Calculated properties

| crystal | symmetry | case | method | remark | result |
|---|---|---|---|---|---|
| SrAgCu2 | No. 160 | (11-20) surface, 6.4 Å film | r2SCAN meta-GGA | - | surface energy 0.91 J/m2 |
| RuCo2Ni3Al6 | No. 10 | (100) surface, 6.0 Å film | BLYP | - | density of states within about 0.2 eV of the Fermi level 0.674 states/eV per atom; largest spin moment on one atom 0.005 μB |
| Au3Ge2 | No. 2 | (100) surface, 4.9 Å film | r2SCAN meta-GGA | - | work function 4.94 eV |
| Cd5ZnS3Se3 | No. 146 | Bi replacing Se (Bi_Se) (site 3 of 3), 1 in 12 | HSE06 hybrid DFT | doubtful | calculated widest gap near the Fermi level 0.518 eV; calculated gap between filled and empty levels 0.518 eV |